Calculated properties

According to MACE-MPA-0 (machine-learned potential), intermetallic V4Mo4Cr (I4/mmm) (remark: without LO-TO splitting) has a highest phonon wavenumber at q = 0 (without LO–TO splitting) of 304 cm-1.
At the GW (G₀W₀@PBE) level, a neutral Cd antisite on the Mg site (site 2 of 2) in magnesium cadmium zinc oxide (Mg2CdZn5O8) (P3m1) (48-atom cell) shows a theoretical largest Eg near the Fermi energy of 1.377 eV and a theoretical energy of the lowest unoccupied state relative to the highest occupied state of 1.377 eV.
According to r²SCAN, neutral interstitial C in intermetallic Mg3AgCu2 (P4/mmm) (24-atom cell) has a density of states within about 0.4 eV of the Fermi energy of 0.281 states/eV per atom.
At the HSE level, a (110)-oriented intermetallic Ti2In3 surface (P4/m) (9.5 Å film) shows an electron work function of 4.16 eV.